DFT results

Hf2 Ir1 Mn3 Ti2 (Pmmm, orthorhombic) by r2SCAN (remark: doubtful) => net magnetic moment 0.19 μB/atom
Mo2 Se8 Ta1 W1 (Cm, monoclinic), antimony dopant on a molybdenum site (site 1 of 2), 1 in 4 by rVV10 => density of states within about 0.4 eV of the Fermi level 0.469 states/eV per atom